{"formula": "dissociation of adsorbed HI into adsorbed H and I on Ru(0001) with 2.0 preadsorbed CH2CHCHCH2 per nm²", "case": "simulation cell of 1.02 nm² in the surface plane", "xc": "optB88-vdW//rev-vdW-DF2", "remark": "the same calculation in rev-vdW-DF2 missed its lab check on clean surfaces' barriers; the clean surface's value is doubtful", "ΔΔE_TS (covered − clean, each vs. gas phase) [eV]": 0.25}
{"formula": "reaction H2* → 2 H* on Co/Si-terminated CoSi(100) precovered with 13.7 Si per nm²", "case": "simulation cell of 1.17 nm² in the surface plane", "xc": "rev-vdW-DF2", "remark": "this method missed its lab check on clean surfaces' barriers; it binds differently on the clean surface", "ΔΔE_TS (covered − clean, each vs. gas phase) [eV]": 0.79}
{"formula": "the reaction CH3CH2OH* → CH2CH2OH* + H* on Rh(111) precovered with 3.0 CH2CHCH2 per nm²", "case": "1.01 nm² cell", "xc": "optB88-vdW//rev-vdW-DF2", "remark": "the same calculation in rev-vdW-DF2 missed its lab check on clean surfaces' barriers; it binds differently on the clean surface", "ΔΔE_TS (covered − clean, each vs. gas phase) [eV]": 0.38}
{"formula": "elementary step MoOCl4* → MoOCl3* + Cl* on the Si termination of Mo3Si(110) at 5.2 nm⁻² I precoverage", "case": "simulation cell of 1.35 nm² in the surface plane", "xc": "r2SCAN+rVV10//rev-vdW-DF2", "remark": "the same calculation in rev-vdW-DF2 missed its lab check on clean surfaces' barriers; only an estimate, as no saddle converged; it binds differently on the clean surface", "ΔΔE_TS (covered − clean, each vs. gas phase) [eV]": 1.44}
{"formula": "the reaction Ir(hfac)(CO)2* + O* → Ir(CF3C(O)CC(CF3)O)(CO)2* + OH* on Ir(111) precovered with 5.0 O per nm²", "case": "1.61 nm² cell, hfac: hexafluoroacetylacetonate", "xc": "RPBE//rev-vdW-DF2", "remark": "the clean surface's cell may differ in width", "ΔΔE_TS (covered − clean, each vs. gas phase) [eV]": 1.44}
{"formula": "(CH3)3CNH2* dissociation to (CH3)3CNH* + H* on CH2CHCH2/Mo(110) with 2.7 CH2CHCH2 species/nm²", "case": "simulation cell of 1.12 nm² in the surface plane", "xc": "RPBE//rev-vdW-DF2", "remark": "the barrier may be too high, as the path starts above the reactants' lowest state", "ΔΔE_TS (covered − clean, each vs. gas phase) [eV]": 0.75}
{"formula": "elementary step RuCl4* → RuCl3* + Cl* on the Al termination of RuAl(100) at 16.7 nm⁻² H precoverage", "case": "simulation cell of 1.07 nm² in the surface plane", "xc": "RPBE//rev-vdW-DF2", "remark": "the layer rearranges into a higher form than its reference, and a lower one may exist", "ΔΔE_TS (covered − clean, each vs. gas phase) [eV]": 0.52}
{"formula": "the reaction SiH3CH3* → CH3* + SiH3* on Si-terminated NbSi2(10-12) precovered with 13.7 Si per nm²", "case": "1.53 nm² cell", "xc": "r2SCAN+rVV10//rev-vdW-DF2", "remark": "the same calculation in rev-vdW-DF2 missed its lab check on clean surfaces' barriers; the layer has a lower arrangement that the search missed; the clean surface was searched harder than the layer; it binds differently on the clean surface", "ΔΔE_TS (covered − clean, each vs. gas phase) [eV]": 0.82}